First-principles data

When Li on Sc's site in L12 Al3Sc (space group Pm-3m) is calculated with RPBE (remark: not checked against measurements), the isotropic principal value of the elastic dipole (positive if it expands the crystal) is -1.4 eV.